calcium arsenide CaAs2 (#11)
functional: r²SCAN
average Ca vibrational frequency ω_av: 167 cm-1
average As vibrational frequency ω_av: 144 cm-1